DFT results

PuNiGa (P31m), Ta substituting for Pu, 1 in 9
functional: PBEsol
remark: not the ground state
substitution energy: 0.90 eV

RhSbSe (P2$_1$3), Ge$_{Sb}$, 1 in 16
functional: HSE06
remark: doubtful: it includes the strain energy of another functional's geometry
substitution energy: 1.11 eV

NbWSe$_3$Te (P3m1), Sb$_{Te}$ (site 2 of 2), 1 in 6
functional: HSE06
remark: doubtful: it includes the strain energy of another functional's geometry
substitution energy: 1.43 eV

Au$_7$Zn (Fm$\bar{3}$m), Hg$_{Zn}$, 1 in 4
functional: r2SCAN
substitution energy: 0.46 eV

theta-CuGa2 (P4/mmm), Zn substituting for Cu, 1 in 8
functional: WC
remark: doubtful: it includes the strain energy of another functional's geometry
substitution energy: 0.36 eV

Ba$_2$AgZn$_4$Al$_3$ (P$\bar{4}$m2), Pb$_{Ag}$, 1 in 4
functional: PET-OMat-S (machine-learned potential)
substitution energy: -0.22 eV

Sr$_3$NBi (Pm$\bar{3}$m), Si$_{N}$, 1 in 7
functional: PBEsol+D3
remark: doubtful: it includes the strain energy of another functional's geometry
substitution energy: 4.24 eV

Sc$_2$TiRh$_5$B$_2$ (P4/mbm), Ta$_{Sc}$, 1 in 8
functional: MACE-MPA-0 (machine-learned potential)
substitution energy: 1.57 eV

stannite Cu2CdSnS4 (I-42m), As substituting for Sn, 1 in 4
functional: TM
remark: doubtful: it includes the strain energy of another functional's geometry
substitution energy: 1.72 eV

NaAg$_3$TiTe$_4$ (P$\bar{4}$3m), Mg$_{Ag}$, 1 in 12
functional: r2SCAN+rVV10
substitution energy: -0.91 eV

Ba$_3$Cu$_2$Fe$_2$O$_5$Se$_2$ (Fmmm), Mg$_{Cu}$, 1 in 4
functional: r2SCAN+rVV10
remark: not the ground state
substitution energy: -1.63 eV

BaSn$_2$Ge$_2$ (I4/mmm), Sr$_{Ba}$, 1 in 5
functional: MACE-MPA-0 (machine-learned potential)
remark: doubtful: it relaxed to a cell whose proportions differ from the given one's by over 8%
substitution energy: 0.34 eV

Hf$_4$AuC$_2$S (P$\bar{6}$m2), N$_{C}$, 1 in 8
functional: r2SCAN
substitution energy: -1.26 eV

Zr$_2$PdNiCu$_2$Ga$_2$ (P$\bar{4}$m2), Zn$_{Ga}$, 1 in 8
functional: optB88-vdW
remark: doubtful: it includes the strain energy of another functional's geometry
substitution energy: 0.44 eV

A15 Nb3Ge (Pm-3n), Sc substituting for Ge, 1 in 8
functional: r2SCAN
substitution energy: 1.54 eV

CoGa$_2$ (Fddd), Ni$_{Co}$, 1 in 12
functional: PBEsol
substitution energy: -0.27 eV

ordered MgSe$_{0.5}$Te$_{0.5}$ (P4/mmm), Sb$_{Te}$, 1 in 8
functional: SCAN
remark: doubtful: it includes the strain energy of another functional's geometry
substitution energy: 2.34 eV

SrMg2Rh (R3m), Zn substituting for Mg (site 1 of 2), 1 in 16
functional: MACE-MPA-0 (machine-learned potential)
substitution energy: -0.34 eV

TiCr (P6$_3$/mmc), vanadium substitutional on Cr, 1 in 18
functional: PBEsol
substitution energy: 0.22 eV

Au$_2$Pd$_3$Sn$_2$ (C2/m), Ga$_{Au}$, 1 in 8
functional: r2SCAN
substitution energy: -0.24 eV

Nb$_3$S$_5$ (P1), Zr$_{Nb}$ (site 3 of 6), 1 in 12
functional: r2SCAN
substitution energy: -0.79 eV

Y6RhZn (C2/m), Ag substituting for Zn, 1 in 4
functional: vdW-DF3-opt1
remark: doubtful: it includes the strain energy of another functional's geometry
substitution energy: 0.12 eV

SiTe$_2$, Sn$_{Si}$ in a sheet, 1 in 8
functional: PBEsol
substitution energy: -0.04 eV

Pt$_3$In$_2$ (P6$_3$/mmc), Mg$_{In}$ (site 1 of 3), 1 in 16
functional: HSE06
remark: doubtful: it includes the strain energy of another functional's geometry
substitution energy: -0.24 eV

HfTa$_5$N$_6$ (P$\bar{3}$m1), P$_{N}$ (site 3 of 3), 1 in 24
functional: PET-MAD-S 1.6 (machine-learned potential)
substitution energy: 2.22 eV

Hf10VSnSb4 (C2), Ta substituting for Hf (6-fold site), 1 in 20
functional: r2SCAN
substitution energy: 0.47 eV

VNi$_{14}$Ga (P4/mmm), Ag$_{Ni}$ (site 1 of 5), 1 in 28
functional: SevenNet-l3i5 (machine-learned potential)
substitution energy: 1.08 eV

Ti$_3$TaN (Pm$\bar{3}$m), S$_{N}$, 1 in 8
functional: PET-MAD-S 1.6 (machine-learned potential)
substitution energy: 2.30 eV

hexagonal Sb$_2$Te (P$\bar{3}$m1), Cd$_{Sb}$ (site 3 of 3), 1 in 24
functional: PET-OMat-S (machine-learned potential)
remark: doubtful: it includes the strain energy of another functional's geometry
substitution energy: 0.59 eV

Sr2CaNAs (Imma), P substituting for As, 1 in 8
functional: PBEsol
substitution energy: 0.30 eV

beta-Ba$_2$TiO$_4$, Ga$_{Ti}$, 1 in 4
functional: HSE06
substitution energy: 6.40 eV

Zr3S3Se2Te (P3m1), Sb substituting for Zr (next to 6 S), 1 in 12
functional: LDA
remark: doubtful: it includes the strain energy of another functional's geometry
substitution energy: 4.43 eV